r²SCAN shifted to the HSE06 gap predicts that Ca5Ga2As6 (calcium gallium arsenide) (space group Pbam, #55) has a theoretical onset above band gap of 0.62 eV, an onset of direct absorption at 10 per μm of 2.20 eV, a direct absorption at 589 nm of 9.2 per μm and an efficiency of an ideal solar cell 0.5 μm thick by direct absorption of 14.5 %.

r²SCAN+U shifted to the HSE06 gap predicts that InGeWO6 (space group P4_2nm, #102) has a theoretical onset above band gap of 0.65 eV, an onset of direct absorption at 10 per μm of 3.38 eV, a direct absorption at 589 nm of 0.00 per μm and an efficiency of an ideal solar cell 0.5 μm thick by direct absorption of 7.6 %.